Computed values

reduced-density amorphous InGaZnO4 (ρ = 4.75 g cm⁻³), Ga atom (bonded to 4 O; 3.55 Å from the defect) at an O vacancy holding one H (charge -1; as H on metal; the missing O was bonded to 2 In and 1 Ga; nearest metals Ga at 1.7 Å, In at 2.6 Å, Ga at 3.2 Å, Zn at 3.3 Å and In at 3.5 Å) by LAK on r2SCAN geometries (remark: such values missed their lab check; a learned potential made the glass; it may ionize in a larger cell; metals trap two of the electrons, and in HSE06 such forms are almost never as stable as charge +1) → ⁷¹Ga quadrupolar coupling constant C_Q -17.2 MHz